First-principles data

Compound & Symmetry & System & Theory & Remark & Result \\
\hline
Ga6P5As & Cm, No. 8 & neutral missing Ga atom (site 6 of 6), 36-atom simulation cell & PBEsol & doubtful & net spin magnetic moment per cell 0.316 Bohr magnetons; maximum spin magnetic moment on a single atom 0.033 Bohr magnetons \\
Mo2S3Te & P3m1, No. 156 & neutral missing Mo atom (next to 3 S and 3 Te), 24-atom simulation cell & revTPSS & doubtful: the moment doesn't fit the electron count, so bands are partly filled on this k-mesh & net spin magnetic moment per cell 0.750 Bohr magnetons; maximum spin magnetic moment on a single atom 0.111 Bohr magnetons \\
K2TaNbO6 & R3m, No. 160 & Nb-site Hf, 1 in every 4 substituted & r²SCAN+rVV10 & doubtful & net spin magnetic moment per cell 0.333 Bohr magnetons; maximum spin magnetic moment on a single atom 0.029 Bohr magnetons \\
rock-salt LiF & - & Li-site Cd, 1 in every 16 substituted & r2SCAN & - & net spin magnetic moment per cell 1 Bohr magnetons; maximum spin magnetic moment on a single atom 0.258 Bohr magnetons \\
MgZnGeO4 & I2_12_12_1, No. 24 & neutral missing Ge atom, 28-atom simulation cell & PBE & - & net spin magnetic moment per cell 4 Bohr magnetons; maximum spin magnetic moment on a single atom 0.668 Bohr magnetons \\
HfTiGe2Te8 & Cm, No. 8 & neutral missing Ge atom (next to 3 Te and 1 Ti), 36-atom simulation cell & rVV10 & doubtful & net spin magnetic moment per cell 0.218 Bohr magnetons; maximum spin magnetic moment on a single atom 0.050 Bohr magnetons \\
alpha-CdSO4 & Pmn21 & Ga substituting for Cd, 1 in 4 & PBE & doubtful & net spin magnetic moment per cell 0.333 Bohr magnetons; maximum spin magnetic moment on a single atom 0.155 Bohr magnetons \\
TiHfO4 & F-43m & Er substituting for Hf, 1 in 4 & PBEsol & - & net spin magnetic moment per cell 4 Bohr magnetons; maximum spin magnetic moment on a single atom 3.058 Bohr magnetons \\
Mg3S2Te & P3m1, No. 156 & Mg-site Al (next to 1 S and 3 Te), 1 in every 12 substituted & LDA & doubtful & net spin magnetic moment per cell 0.000 Bohr magnetons; maximum spin magnetic moment on a single atom 0.000 Bohr magnetons \\
rock-salt GdS & - & neutral missing S atom, 32-atom simulation cell & PBEsol & not the ground state; doubtful & net spin magnetic moment per cell 109.2 Bohr magnetons \\
kyanite (Al2SiO5) & P-1 & neutral Si vacancy (site 1 of 2), 32-atom cell & LAK & - & net spin magnetic moment per cell 4 Bohr magnetons; maximum spin magnetic moment on a single atom 0.757 Bohr magnetons \\
Mg4S3Te & Pm, No. 6 & Te-site Sb (site 2 of 2), 1 in every 4 substituted & PBEsol & doubtful & net spin magnetic moment per cell 0.333 Bohr magnetons; maximum spin magnetic moment on a single atom 0.056 Bohr magnetons \\
La2Zr2O7 & Fd-3m, No. 227 & La-site Hf, 1 in every 8 substituted & PBEsol & - & net spin magnetic moment per cell 0.998 Bohr magnetons; maximum spin magnetic moment on a single atom 0.126 Bohr magnetons \\
EuPbTe2 & R-3m, No. 166 & neutral Pb antisite on the Eu site, 28-atom simulation cell & PBEsol & - & net spin magnetic moment per cell 42 Bohr magnetons; maximum spin magnetic moment on a single atom 7.041 Bohr magnetons \\
YSc2Al2N5 & R3m & neutral Al vacancy (site 1 of 2), 40-atom cell & PBEsol & doubtful: the moment doesn't fit the electron count, so bands are partly filled on this k-mesh & net spin magnetic moment per cell 1.568 Bohr magnetons; maximum spin magnetic moment on a single atom 0.175 Bohr magnetons \\
CdZnSeTe & R3m, No. 160 & Zn-site Sb, 1 in every 7 substituted & LDA & doubtful: the moment doesn't fit the electron count, so bands are partly filled on this k-mesh & net spin magnetic moment per cell 0.749 Bohr magnetons; maximum spin magnetic moment on a single atom 0.424 Bohr magnetons \\